compound	system	theory	remark	interlayer relaxation between cation layers 1 and 2 relative to the bulk (numbered from the positive polar surface) [%]	interlayer relaxation between cation layers 2 and 3 relative to the bulk (numbered from the positive polar surface) [%]	interlayer relaxation between cation layers 3 and 4 relative to the bulk (numbered from the positive polar surface) [%]	interlayer relaxation between cation layers 4 and 5 relative to the bulk (numbered from the positive polar surface) [%]	interlayer relaxation between cation layers 5 and 6 relative to the bulk (numbered from the positive polar surface) [%]
a free-standing (001) film of 6 cation layers cut from polar orthorhombic (Pca21) HfO2	polar axis c, at -1.5% biaxial strain, bare, faces named by its polarization as cut	r2SCAN+rVV10	this method missed its lab check; the film left that phase as it relaxed, and what it became depends on the search	5.2	4.9	4.6	4.9	5.2